compound	case	functional	remark	activation barrier (from the adsorbed state) [eV]	transition-state energy (relative to the separated reactants) [eV]	reverse barrier (from the adsorbed products) [eV]
SiO<sub>2</sub>(101) (α-cristobalite, 4.9 single silanols/nm²)	reaction O-H* + SiCl4 + NH3 → O-SiCl3* + NH3·HCl (first ligand exchange), slab area 1.63 nm² per cell	rev-vdW-DF2//r2SCAN+rVV10	r2SCAN+rVV10 missed its lab check on barriers	0.39	-0.76	1.25